When Hf2TiRh3 (Immm) is calculated with r2SCAN meta-GGA, the states at Fermi level with spin-orbit coupling is 0.45 per eV per atom and the cohesive energy with spin-orbit coupling is 6.33 eV/atom.
We ran r2SCAN meta-GGA on Li3AuHg2In3 (P-62m) and found that its states at Fermi level with spin-orbit coupling is 0.35 per eV per atom.
We ran r2SCAN+rVV10 on Am2I5 (P21/m) and found that its states at Fermi level with spin-orbit coupling is 1.49 per eV per atom.
When PuIrIn5 (P4/mmm) is calculated with r2SCAN meta-GGA, the states at Fermi level with spin-orbit coupling is 0.69 per eV per atom.
We ran r2SCAN+rVV10 on NH4ReCl6 (C2/c) and found that its states at Fermi level with spin-orbit coupling is 0.32 per eV per atom.
When Ni4PtIn (F-43m) is calculated with r2SCAN meta-GGA, the states at Fermi level with spin-orbit coupling is 0.79 per eV per atom.
When Mg4IrAg2 (R-3m) is calculated with r2SCAN meta-GGA, the states at Fermi level with spin-orbit coupling is 0.44 per eV per atom.
When MgZrSn (Pnma) is calculated with r2SCAN meta-GGA, the states at Fermi level with spin-orbit coupling is 0.38 per eV per atom.
We ran r2SCAN+rVV10 on Li2Cu2UTe4 (C2/m) and found that its states at Fermi level with spin-orbit coupling is 0.29 per eV per atom.
We ran r2SCAN meta-GGA on TiAuIn (P63/mmc) and found that its states at Fermi level with spin-orbit coupling is 0.43 per eV per atom.
When Y3Pt2CuIn3 (P-62m) is calculated with r2SCAN meta-GGA, the states at Fermi level with spin-orbit coupling is 0.52 per eV per atom.
When Hf3ZrCu2 (P4mm) is calculated with r2SCAN meta-GGA, the states at Fermi level with spin-orbit coupling is 0.45 per eV per atom and the cohesive energy with spin-orbit coupling is 5.39 eV/atom.
When La3IrIn3Ge2 (P-62m) is calculated with r2SCAN meta-GGA, the states at Fermi level with spin-orbit coupling is 0.26 per eV per atom.
When Y2AuGa (P21/m) is calculated with r2SCAN meta-GGA, the states at Fermi level with spin-orbit coupling is 0.39 per eV per atom.
We ran r2SCAN meta-GGA on Ti3TaRh (C2/m) and found that its states at Fermi level with spin-orbit coupling is 1.03 per eV per atom and its cohesive energy with spin-orbit coupling is 5.70 eV/atom.
We ran r2SCAN meta-GGA on Sc4Ni3Pt (R-3m) and found that its states at Fermi level with spin-orbit coupling is 0.67 per eV per atom and its cohesive energy with spin-orbit coupling is 5.04 eV/atom.
When Mg5Sn2Si2 (Cmce) is calculated with r2SCAN meta-GGA, the states at Fermi level with spin-orbit coupling is 0.16 per eV per atom.
When PaPd6In (P4/mmm) is calculated with r2SCAN meta-GGA, the states at Fermi level with spin-orbit coupling is 0.15 per eV per atom.
When PaPu6O12 (R-3) is calculated with r2SCAN meta-GGA, the states at Fermi level with spin-orbit coupling is 0.72 per eV per atom.
We ran r2SCAN meta-GGA on Pd8GaSb2 (Immm) and found that its states at Fermi level with spin-orbit coupling is 0.31 per eV per atom.
When MgHf2Nb3N6 (C2/m) is calculated with r2SCAN meta-GGA, the states at Fermi level with spin-orbit coupling is 0.33 per eV per atom and the cohesive energy with spin-orbit coupling is 6.60 eV/atom.
When Sr3Au4Ga2 (C2/m) is calculated with r2SCAN meta-GGA, the states at Fermi level with spin-orbit coupling is 0.53 per eV per atom.
When Ca3PdAu (P21/c) is calculated with r2SCAN meta-GGA, the states at Fermi level with spin-orbit coupling is 0.52 per eV per atom.
We ran r2SCAN meta-GGA on La12Co5Bi (Immm) and found that its states at Fermi level with spin-orbit coupling is 0.78 per eV per atom.
When AuSn2P (R3m) is calculated with r2SCAN meta-GGA, the states at Fermi level with spin-orbit coupling is 0.33 per eV per atom.
When La6RuPt2 (P21/c) is calculated with r2SCAN meta-GGA, the states at Fermi level with spin-orbit coupling is 0.97 per eV per atom and the cohesive energy with spin-orbit coupling is 5.07 eV/atom.
When La5Pt2N2 (Ima2) is calculated with r2SCAN+rVV10, the states at Fermi level with spin-orbit coupling is 0.61 per eV per atom and the cohesive energy with spin-orbit coupling is 5.80 eV/atom.
We ran r2SCAN meta-GGA on Ta5Al3 (C2/m) and found that its states at Fermi level with spin-orbit coupling is 0.55 per eV per atom and its cohesive energy with spin-orbit coupling is 6.32 eV/atom.
We ran r2SCAN+rVV10 on CsTlInH (Imm2) and found that its states at Fermi level with spin-orbit coupling is 0.25 per eV per atom.
When V12PdSn3 (Pmmm) is calculated with r2SCAN meta-GGA, the states at Fermi level with spin-orbit coupling is 0.99 per eV per atom.
We ran r2SCAN meta-GGA on Mg2IrPd (Fm-3m) and found that its states at Fermi level with spin-orbit coupling is 0.36 per eV per atom.
When Mg5Au6 (Immm) is calculated with r2SCAN meta-GGA, the states at Fermi level with spin-orbit coupling is 0.28 per eV per atom.